Computed values

A (001)-oriented surface of Ag2PdP2O7 (space group No. 15) was studied in r²SCAN+rVV10, where its surface formation energy equals 0.7 J/m^2. Within r²SCAN, Ni3PdSi4 (space group No. 11) is found to have a density of 6.48 g/cc, an energy above the convex hull of competing phases of 32 meV atom⁻¹, an atomisation energy per atom of 5.05 eV/atom and a N(E_F) of 0.27 per eV per atom. AlGeO3 (space group No. 162) was studied in HSE06, where its theoretical E_g equals 5.0 eV. Within r²SCAN, ZrPtSn (space group No. 216) is found to have a shear modulus of elasticity of 70 GPa and a Young's modulus E of 182 GPa. Ga2GeSe (space group No. 122) (compare: mixture) was studied in RPBE against the same mixture relaxed again, where its ΔE_RPBE vs. competing-phase mixture equals 10 meV atom⁻¹. A (100)-oriented surface of yttrium borate (space group No. 63) was studied in r²SCAN, where its surface formation energy equals 0.8 J/m^2. Within r²SCAN+DMFT at 600 K with a fixed double counting, HoFe5Al7 (space group No. 44) (remark: 4f levels left out) is found to have a magnetic-ion share of the DMFT DOS at the gap edge where that share is smaller (0 if gapless or if a wide band sets the gap) of 0.00 %. pyrite-type silicon diphosphide (space group No. 205) was studied in r²SCAN, where its density equals 3.19 g/cc, its energy above the convex hull of competing phases equals 14 meV atom⁻¹, its atomisation energy per atom equals 3.96 eV/atom and its N(E_F) equals 0.12 per eV per atom. Within G0W0 from r²SCAN (with r²SCAN's spin-orbit coupling added), AsS2 (space group No. 4) is found to have a theoretical minimum direct band gap (G0W0+SOC) of 2.36 eV and a smallest vertical gap minus band gap by single-shot GW including spin-orbit effects of 0.00 eV. Cd3Ga2S6 (space group No. 146) was studied in r²SCAN+rVV10, where its net magnetic moment μ equals 0.0 μB per atom. Within r²SCAN+rVV10, silver thioarsenate (space group No. 31) is found to have a formation energy from the elements of -0.1 eV/atom. Within HSE06, PbBi6Te10 (space group R-3m) is found to have a theoretical E_g of 0.8 eV. Li3MoO4 (space group No. 59) was studied in HSE06, where its theoretical E_g equals 0.0 eV. BN (space group F-43m) was studied in mBJ, where its theoretical difference between the lowest direct gap and the fundamental band gap in mBJ equals 4.61 eV. Within r²SCAN, a (013)-oriented surface of ZrIrSi (space group No. 62) is found to have a WF of 4.1 eV. CaTi2N3 (space group Immm) was studied in r²SCAN, where its net magnetic moment μ equals 0.0 μB per atom. ZnMnO3 (space group R-3) was studied in derived from the RPA on the spins' coupling (on r²SCAN+U's orbitals) (remark: too small to rank the orders), where its RPA energy of the ferromagnetic state relative to the most stable antiparallel order equals -1.9 meV per magnetic atom. ScGa3S6 (space group No. 146) was studied in AMSET (on r²SCAN's bands), where its electron drift mobility in the PV cell equals 53.5 cm2/V·s and its hole mobility (μ_h) of the cell's absorber equals 14.4 cm2/V·s. Within r²SCAN, the (021) surface of epsilon-Ag3Sn (space group Pmmn) is found to have a surface formation energy of 0.7 J/m^2. Sm4Cd3 (space group No. 148) was studied in r²SCAN, where its density equals 7.92 g/cc, its energy above the convex hull of competing phases equals 47 meV atom⁻¹ and its N(E_F) equals 1.12 per eV per atom. Within r²SCAN, K3SbS4 (space group I-43m) is found to have a formation energy from the elements of -1.1 eV/atom. Li2Mn3O7 (space group P-1) was studied in HSE06, where its theoretical E_g equals 3.6 eV. Within r²SCAN, ilmenite-type sodium niobate (space group No. 148) is found to have a net magnetic moment μ of 0.0 μB per atom. Within DD-r²SCANH with spin-orbit coupling, Ba6Sc2Ga4O15 (space group P2/c) is found to have a theoretical E_g of 6.3 eV.